VNbO4 [Cmmm], +2% uniaxial strain along [010] | PBE | maximum first-shell bond length around vanadium 2.070 angstrom | avg. transverse strain εT -0.309 %
manganese vanadium oxide (MnVO4) [#65] | PBE | maximum first-shell bond length around vanadium 1.920 angstrom
MnP-type VAs [Pnma], +1% biaxial strain in the (010) plane | PBE | maximum first-shell bond length around vanadium 3.082 angstrom | out-of-plane strain normal to (010) -0.951 %
niobium vanadium oxide (Nb3VO8) [#65], +2.4% uniaxial strain along [001] | r2SCAN | maximum first-shell bond length around vanadium 2.095 angstrom | avg. transverse strain εT -0.768 %
NaMgVO4 [Cmcm], -1% uniaxial strain along [001] | PBEsol | maximum first-shell bond length around vanadium 1.752 angstrom | avg. transverse strain εT 0.230 %
vanadium tantalum titanium carbide (V2TaTiC4) [#13], +0.75% biaxial strain in the (100) plane | PBE | maximum first-shell bond length around vanadium 2.156 angstrom | out-of-plane strain normal to (100) -0.453 %
tantalum vanadium niobium carbide (Ta2VNb3C6) [#12], +2.25% biaxial strain in the (100) plane | r2SCAN | maximum first-shell bond length around vanadium 2.236 angstrom | out-of-plane strain normal to (100) -0.853 %
Ta2VTiSi4 [Pmm2] | r2SCAN | maximum first-shell bond length around vanadium 3.060 angstrom